Calculated properties

| Crystal | Symmetry | Case | Functional | Remark | Valence band maximum below the vacuum level [eV] |
|---|---|---|---|---|---|
| (101)-oriented ErPS surface | Pnma, orthorhombic | Er-terminated, with Er and S beneath, from the bulk band edges | r²SCAN | 4f levels left out | 4.20 |
| Ga(NH3)F3 | Aem2 | (100) surface, ending in half a plane of F over H2F, from the bulk band edges | r2SCAN+rVV10 | - | 9.64 |
| (010)-oriented YPO4 surface | P21/c, monoclinic | terminated by half a layer of O, with O beneath, from the bulk band edges | r²SCAN | - | 7.76 |
| gasparite-(La) (LaAsO4) | - | (001) surface, O-terminated, with 2 O beneath, from the bulk band edges | HSE06 | - | 8.74 |
| monoclinic ZrO2 | P21/c | (001) surface, ending in O over O and Zr, from the bulk band edges | HSE06 | - | 8.22 |
| iridium fluoride (IrF4) | Fdd2, orthorhombic | (001) surface, terminated by 2 F, with IrF2 beneath, from the bulk band edges | HSE06 | - | 10.58 |
| (110)-oriented ordered CuGaTe1.5Se0.5 surface | C2, monoclinic | Cu-terminated, with Te and Cu beneath, from the bulk band edges | HSE06 | - | 5.13 |
| lanthanum yttrium oxide (LaY7O12) | I212121, orthorhombic | (101) surface, O-terminated, with YO, Y2O2, YO, O and Y beneath, from the bulk band edges | r²SCAN | - | 5.12 |
| lithium praseodymium oxide (LiPrO2) | P21/c, monoclinic | (001) surface, O-terminated, with LiPrO beneath, from the bulk band edges | r²SCAN | 4f levels left out | 5.37 |
| (0001)-oriented Bi4GeS7 surface | P-3m1, trigonal | S-terminated, with Bi, S and Bi beneath, from the bulk band edges | r2SCAN+rVV10 | - | 6.20 |
| (11-22)-oriented Al12CaSi4O27 surface | P-3, trigonal | terminated by O (out of 3 O), with half a layer of O, 2 O (out of 3 O) and O beneath, from the bulk band edges | r²SCAN | - | 8.11 |
| Be4Te3Se | P-4m2 | (001) surface, ending in half a plane of Be over Te, Be, Te, Be and Se, from the bulk band edges | HSE06 | - | 5.47 |
| titanium tin oxide (Ti3Sn2O10) | Cmm2, orthorhombic | (110) surface, terminated by 5 O, with Ti4Sn beneath, from the bulk band edges | HSE06 | - | 8.60 |
| strontium manganese antimonide (Sr2MnSb2) | Pnma, orthorhombic | (010) surface, Sr2MnSb2-terminated, with SrSb beneath, from the bulk band edges | HSE06 | - | 4.23 |
| manganese indium chromium selenide (Mn2InCr3Se8) | R-3m, rhombohedral | (10-10) surface, terminated by half a layer of Cr2Se4, with Se beneath, from the bulk band edges | r²SCAN | - | 5.57 |
| (40-1)-oriented ordered GeSe0.5S1.5 surface | Cm, monoclinic | S-terminated, with Se beneath, from the bulk band edges | r2SCAN+rVV10 | - | 6.34 |